{"compound": "O vacancy with added H and OH near the interface of SiO2 on the polar faces of 4H-SiC", "system": "a-SiO2, 0.9 Å from interface 1 with the Si-terminated (0001) face of 4H-SiC", "method": "HSE06 hybrid DFT", "remark": "one site in one model; this method missed its lab check", "isotropic C-13 HFC of the atom with the most spin, q = +1 [MHz]": 92.5}